Computed values

Crystal, System, Functional, Remark, Result
single B atom adsorbed on the bare Ta-terminated θ-TaN(0001) surface, -, RPBE, not checked against measurements, energy change on adsorbing an isolated atom on the surface (negative if bound) -5.684 eV
aqueous cleavage of the Si-Si bond of SiF-Si across the dimer of a nine-atom cage cut from Si(100) and capped with H (a cluster model of silicon) by F⁻, "3 extra explicit H2O, [etchant] = 1 M, associative pathway", LC-ωPBE-D3(BJ)/SMD//B3LYP-D4, this method missed its lab check, "Gibbs free energy of the reactant complex relative to the separated reactants at 25 °C 35.1 kJ mol⁻¹; free energy of intermediate 1 (adduct) at 25 °C with respect to the separated reactants 32.7 kJ mol⁻¹; ΔG(IM2) relative to isolated reactants (bond cleaved, new group on central atom, T = 25 °C) 55.9 kJ mol⁻¹; Gibbs free energy of intermediate 3 (bond cleaved, new group on the central atom) relative to the separated reactants at 25 °C 52.5 kJ mol⁻¹; free energy of the H-transfer transition state TS4 relative to the isolated reactants at 25 °C 60.7 kJ mol⁻¹; Gibbs free energy of the product complex relative to the separated reactants at 25 °C -73.2 kJ mol⁻¹"
gas-phase reaction SiI(CH3)3 → Si(CH2)(CH3)2 + HI, -, r2SCAN+rVV10//ωB97M-V, the same calculation in ωB97M-V missed its lab check on main-group barriers; the saddle lies below the separated products, single-step activation enthalpy at 298 K 272.9 kJ mol⁻¹
InGaZnO4 quenched into the amorphous state at 270 K ps⁻¹, "In atom (neighbours O at 2.02, 2.12, 2.12, 2.20 and 2.43 Å; nearest metal In at 3.02 Å; 5.57 Å from the defect) at an O vacancy holding one H (charge 0; as H on metal; the missing O was bonded to 1 In, 1 Ga and 1 Zn; nearest metals Zn at 1.4 Å, Ga at 2.0 Å, In at 3.0 Å, In at 3.2 Å and Ga at 3.3 Å)", LAK on r2SCAN geometries, a learned potential made the glass; it may ionize in a larger cell; this form is never the stable one in HSE06, spin-up minus spin-down s-electron count in the atomic PAW sphere 0.002 electrons; spin-up minus spin-down p occupancy of the atom's PAW sphere 0.001 electrons; d-projected spin population within the atomic PAW sphere 0.000 electrons